Computed values

crystal  system  theory  remark  base-10 logarithm of the Arrhenius A factor for reaction from the adsorbed precursor state in s⁻¹ at 250 °C  common logarithm of the forward reaction rate coefficient (per second, from the adsorbed state) at 250 °C
bare TiN(100)  reaction RuO4 → RuO3* + O* at a full inhibitor layer of 1-hexyne (bound by BuCCH → C6H9* + ½ H2; 5.6 per nm²), 1.78 nm² cell, gas at 10 Pa  transition-state theory on r2SCAN+rVV10  not checked against measurements; a surface atom is drawn up, over an unknown barrier; from a constrained structure, not a true saddle; its electronic state is in doubt; the adsorbed precursor is ionized, so this holds only at about one per cell; the inhibitors move aside, over an unknown barrier; the top may be a constrained point on the way into the layer; the top of the way in, as none of the reaction's own was located; with estimated vibrations  12.1  10.2
bare cubic TaN(100), distorted  reaction Hf(NMe2)4 → Hf(NMe2)3* + NMe2* (Hf(NMe2)4 = tetrakis(dimethylamido)hafnium) at a full inhibitor layer of 3-hexyne (bound by hexyne → C6H9* + ½ H2; 3.2 per nm²), less one molecule per cell,, at a gas pressure of 10 Pa, in a 1.54 nm² simulation cell  transition-state theory on r2SCAN+rVV10  not checked against measurements; from a constrained structure, not a true saddle; its electronic state is in doubt; the ideal slab's distortion is peculiar to this cell; with estimated vibrations  8.4  -5.1